First-principles data

NbRuSi in P-6m2, biaxially strained by +3% in the (10-10) plane
functional: rev-vdW-DF2
remark: without LO-TO splitting
ω_max(Γ): 371 1/cm

PdPbF6 in R-3, +2% (0001) biaxial strain, out-of-plane dimension fixed
functional: DFT (r2SCAN)
remark: without LO-TO splitting
ω_max(Γ): 552 1/cm

AuAl3P4 in P3m1
functional: hybrid DFT (HSE06)
remark: without LO-TO splitting
ω_max(Γ): 455 1/cm

Nb3Ru2Cu in P4/mmm
functional: DFT (PBEsol)
remark: without LO-TO splitting
ω_max(Γ): 199 1/cm

CsRbLiSb in P21/m
functional: DFT (PBEsol)
remark: without LO-TO splitting
ω_max(Γ): 437 1/cm

Y2ScAlO6 in R-3
functional: DFT (r2SCAN)
remark: without LO-TO splitting
ω_max(Γ): 730 1/cm

GaAlS2Se in Cm, +0.5% biaxial strain in the (100) plane
functional: rVV10
remark: without LO-TO splitting
ω_max(Γ): 471 1/cm

SrCaN4 in C2, ε = +2% along [010], all other strain components zero
functional: hybrid DFT (HSE06)
remark: without LO-TO splitting
ω_max(Γ): 1659 1/cm

Ti3Sn in Pm-3m, biaxially strained by +0.8% in the (001) plane
functional: DFT (PBEsol)
remark: without LO-TO splitting
ω_max(Γ): 255 1/cm

GeSi7 in Cm
functional: GFN1-xTB (tight binding)
remark: without LO-TO splitting
ω_max(Γ): 442 1/cm

CdHgS2 in R3m, pressure: 4.5 GPa
functional: hybrid DFT (HSE06)
remark: without LO-TO splitting
ω_max(Γ): 322 1/cm

SiSH2 in Cm
functional: r²SCAN+rVV10
remark: without LO-TO splitting
ω_max(Γ): 4372 1/cm